According to PBEsol (partly with r²SCAN force constants) + T-matrix and Boltzmann transport, the point defect Fe_Ge in zinc-blende GeSi (ordered structure, charge state -1, 1 unpaired electron, free-carrier scattering neglected, defect concentration 1 × 10²⁰ cm⁻³) (remark: the same calculation in r2SCAN missed its lab check on dopants that give free carriers; leaves out scattering by the defect's spin or reorientation; rough, as its electronic state depends on the k-points; the real, disordered material conducts heat much less well) has a mean phonon-defect scattering rate (0.5 THz) of 0.44 ns⁻¹, a mean phonon-defect scattering rate (1 THz) of 18 ns⁻¹, a mean phonon-defect scattering rate (1.5 THz) of 370 ns⁻¹, a mean phonon-defect scattering rate (2 THz) of 57 ns⁻¹, a mean phonon-defect scattering rate (3 THz) of 63 ns⁻¹ and a mean phonon-defect scattering rate (4 THz) of 61 ns⁻¹.